Simulation summary

With r2SCAN, we obtain for a Cu_Al center in ordered AlSb₀.₁₂₅As₀.₈₇₅ (F4̄3m) (ordered-alloy host, Wyckoff position 16e, coordinated by 3 As and 1 Sb (mean bond length 2.49 Å)) (remark: the spin is unsure; this charge state isn't settled) a μ_Cu in the PAW sphere at defect charge state q = 0 of 0.30 μ_B.